DFT results

PBE+D3(BJ) predicts that ordered BiSb3Se0.5S0.5Te5 (#6) has a cell volume per atom of 30.8 Å3/atom. PBEsol predicts that Zr<sub>Sc</sub> (site 2 of 2) in ScAlO<sub>3</sub> (scandium aluminate) (#146) (1 in 8) has a length of lattice vector a of 5.166 angstrom. PBEsol gives Ge<sub>Al</sub> (site 3 of 5) in GaAl<sub>5</sub>As<sub>4</sub>Sb<sub>2</sub> (#1) (1 in 10) a length of lattice vector a of 4.154 angstrom, a cell length b of 7.181 angstrom, a c-axis length of 10.92 angstrom, an average distance from the impurity site to the 4 nearest atoms of 2.558 angstrom and a relative change in volume per atom of 0.956 %. LDA predicts that tetragonal strontium tungstate has a calculated direct band gap of 4.250 eV. revPBE+D3(BJ) predicts that Bi<sub>Sn</sub> (next to 6 S) in ordered SnS<sub>1.75</sub>Te<sub>0.25</sub> (#160) (1 in 8) (remark: doubtful: it includes the strain energy of another functional's geometry) has a substitution energy of 1.26 eV. PET-OMat-S (machine-learned potential) predicts that the (110) surface of LiSi<sub>2</sub>N<sub>3</sub> (#36) (13.7 Å film) has a surface energy of 1.62 J m⁻². PBE gives WMoGeSi<sub>3</sub> (#38) (remark: doubtful) a density of states N(E) averaged over approximately E<sub>F</sub> ± 0.2 eV of 0.113 states/eV per atom. PBE gives V<sub>Si</sub><sup>0</sup> in β-silicon nitride (28-atom cell) (remark: doubtful) a largest atomic spin magnetic moment of 0.647 Bohr magnetons. PBEsol gives the (0001) surface of α-gallium oxide (13.5 Å film) a VBM depth below vacuum of 6.93 eV. LDA predicts that a 2D sheet of Hf<sub>3</sub>ZrS<sub>4</sub>Se<sub>4</sub> (#6) (2 layers) has an E<sub>vac</sub> − E<sub>CBM</sub> of 5.51 eV. PBE predicts that the (001) surface of MnVO4 (P21/c) (4.9 Å film) has a largest atomic spin magnetic moment of 3.510 Bohr magnetons. optB88-vdW predicts that V<sub>Ta</sub><sup>0</sup> (site 3 of 3) in Ta<sub>3</sub>MoSe<sub>8</sub> (#1) (24-atom cell, from the pure elements) (remark: doubtful: it includes the strain energy of another functional's geometry) has an E<sub>f</sub> of 3.41 eV. r2SCAN predicts that Sn<sub>4</sub>Ge<sub>2</sub>PbSi (#6) has a mass density of 5.798 g cm⁻³, a nearest-neighbor distance averaged over all atoms of 2.617 angstrom, an average distance between Si and its 4 nearest neighbours of 2.546 angstrom and an average distance between Pb and its 4 nearest neighbours of 2.828 angstrom. PBEsol predicts that Co<sub>2</sub>ZnSn (#123) has a cell volume per atom of 12.9 Å3/atom. PBEsol gives a neutral N interstitial in GeSi5N8 (Pm) (28-atom cell, from the pure elements) (remark: doubtful: it includes the strain energy of another functional's geometry) an E<sub>f</sub> of 4.93 eV. PBEsol predicts that the (100) surface of LaMnAs (#129) (6.0 Å film) has a nearest-neighbor distance averaged over all atoms of 2.541 angstrom, a film thickness measured between the outermost atomic centers of 4.683 angstrom and a shortest nearest-neighbor distance of 2.369 angstrom.